DFT results

compound & symmetry & theory & volume [A^3/atom] \\
\hline
CrVF6 & R-3 & PBEsol & 11.9 \\